Simulation summary

compound & space group & case & method & remark & result \\
\hline
wurtzite aluminum nitride & - & Sn(Al) defect, charge -1, no free-carrier scattering, 1e20 defects/cm³, 300 K, relaxation-time approximation & PBEsol (partly with r2SCAN force constants) + T-matrix and Boltzmann transport & the same calculation in r2SCAN missed its lab check on dopants that give free carriers; the defect's scattering is probably a little low & frequency at which the cumulative κ_L reaches 50% of its total 6.5 THz; phonon MFP Λ at κ_cum/κ_L = 50% 42 nm \\
unmodified copper (111) & - & ordered monolayer of the alcohol C18H38O (R-OH → RO* + ½ H2, R = octadecyl), 4.55 molecules per nm², 1 per cell & r2SCAN+rVV10 on rev-vdW-DF2 geometries & not checked against measurements & energy change per molecule on reaction of the gas with the uncoated surface (negative if energy is released) -1.89 eV; WF of the uncoated surface 4.94 eV \\
cubic Cu₃Pd & Pm3̄m, #221 & γ-line for a rigid shift of 1/2[11̄0] on the (111) plane, between atomic planes 2.12 Å apart & RPBE on r2SCAN geometries & not checked against measurements & unstable stacking energy, atoms relaxed laterally as well as along the fault normal 222 mJ/m² \\
diamond cubic Si & Fd-3m & C on Si's site next to interstitial H, charge 0, spin 1/2, about C3v symmetry, nucleus: Si with 4 Si at 2.35 to 2.37 Å, 3.86 Å from the atom with the most spin, mean of 6 alike & DD-PBE0 on HSE06 geometries & the isotropic part lacks core polarization & isotropic hyperfine interaction with the ²⁹Si nucleus -7.29 MHz; ²⁹Si anisotropic hyperfine parameter b (with A∥ = a + 2b) -0.62 MHz \\
Si dangling bond (three C back bonds) near the interface of SiO₂ with the polar faces of 4H-SiC & - & 0.8 Å into the 4H-SiC from interface 1, the Si face, (0001), of 4H-SiC against SiO2, total charge 0, reaction: Si• + HCl → Si-Cl + H & r2SCAN+rVV10 & one path at one site in one model; the released atom ends up bonded, not free; not checked against measurements & apparent reaction barrier measured from the isolated neutral dangling bond and gaseous HCl 1.62 eV; ΔE_FS vs. DB⁰ + HCl(g) -0.79 eV; ΔE_rxn (separated reactants → separated products) 1.33 eV \\
hexagonal GaN (layered, sheets fixed flat) with an average Sc cation-site occupancy of 33.3% and the dopants in successively filled adjacent layers perpendicular to c & - & stress-free, Ga32Sc16N48 cell & DFT-LDA & not checked against measurements & E − E_wz 209.9 meV per formula unit \\
Si-N hydrolysis step in acidic wet etching of SiCN (modeled by the Si(CH₃)₃-NHSiH₃ cluster) with aqueous H₃O⁺ & - & 3 further explicit waters, etchant at 1 mol/L, associative path & LC-ωPBE-D3(BJ)/SMD//B3LYP-D4 & this method missed its lab check; in ωB97M-V/SMD it lies below a neighboring minimum, so is no barrier from that side & ΔG‡(TS2) with respect to the separated reactants for Si–N bond scission at 25 °C 33.5 kJ mol⁻¹ \\
SrTiO₃/CaZrO₃ superlattice (perovskite structure, (110) orientation) & - & 1 and 1 cation planes in turn, stress-free, space group Ccc2, pseudocubic axes a ≤ b & PBEsol on r2SCAN+rVV10 geometries & not checked against measurements & mean O Born charge Z* parallel to a -2.83 e; mean O BEC along b -2.83 e; mean cc component of the Born effective charge tensor of O -2.62 e \\
gaseous B2Br4 & - & name: diboron tetrabromide & PBE0-D3(BJ)//ωB97X-D3(BJ) & not checked against measurements & EA_vert 0.83 eV; adiabatic EA 2.17 eV; VDE (anion) 2.60 eV \\
gas-phase ion-pair formation e⁻ + Hf(vinyl)Cl3 → HfCl3⁺ + C2H3⁻ + e⁻ & - & - & B2GP-PLYP-D3(BJ)//ωB97X-D3(BJ) & not checked against measurements & thermochemical reaction threshold ΔE(0 K) 10.95 eV \\
one Ru adatom on free-standing monolayer 1H-MoS₂ with three vacant S columns around one ring & - & - & rev-vdW-DF2 on r2SCAN+rVV10 geometries & the same calculation in r2SCAN+rVV10 missed its lab check & adsorption energy at the most stable site, relative to the isolated atom (positive = bound) 6.55 eV; E_TS − E_free atom for penetration through the sheet -5.62 eV; energy of the most strongly bound site measured from the adatom state on the pristine sheet -3.36 eV; E_TS for penetration vs. adatom on the pristine sheet -2.43 eV \\
wurtzite zinc oxide & P6₃mc, #186 & F(O)-N(O), charge 0, Cs symmetry, local vibrational mode: the highest of 4, mainly a stretch of Zn-N & r²SCAN & - & mode kinetic energy fraction on the defect N 0.87; mode KE fraction on one Zn (1.88 Å from defect N) 0.07; angle between the c axis and the displacement of the defect N atom 83 degrees \\
gas-phase dissociative electron attachment e⁻ + SiCl3(OiPr) → SiCl3⁻ + OiPr & - & - & ωB97M-V//ωB97X-D3(BJ) & not checked against measurements & thermochemical reaction threshold ΔE(0 K) 2.12 eV \\
Be–Si pair (neutral atoms, isolated) & - & lowest electronic state found, relative to the separate atoms & scalar-relativistic ωB97M-V & not checked against measurements & two-body interaction energy at 0.25 Å separation 931.0 eV; two-body interaction energy at 0.3 Å separation 659.5 eV; two-body interaction energy at 0.35 Å separation 475.3 eV; two-body interaction energy at 0.4 Å separation 346.6 eV; two-body interaction energy at 0.45 Å separation 255.9 eV; two-body interaction energy at 0.5 Å separation 191.4 eV \\
gas-phase reaction TiF2(OH)2 → TiF2(OH) + OH & - & - & a collision-limit estimate on ωB97M(2)//PBE0-D3(BJ) & not checked against measurements & log10 of the upper limit to the high-pressure-limit rate constant (s⁻¹) at 200 °C -31.1; log10 of the upper limit to the high-pressure-limit rate constant (s⁻¹) at 300 °C -22.6; log10 of the upper limit to the high-pressure-limit rate constant (s⁻¹) at 400 °C -16.7 \\
adsorbed PF₃ on the Si-terminated (112) surface of tetragonal MoSi₂ & - & 1.24 nm² cell & rev-vdW-DF2 & - & Φ(θ = 0.8 nm⁻²) 4.78 eV; mean net charge per adsorbate from Bader analysis, coverage 0.8 per nm² -0.28 e; Φ(θ = 1.6 nm⁻²) 4.58 eV; mean net charge per adsorbate from Bader analysis, coverage 1.6 per nm² -0.22 e; Φ(θ = 2.4 nm⁻²) 4.58 eV; mean net charge per adsorbate from Bader analysis, coverage 2.4 per nm² -0.24 e \\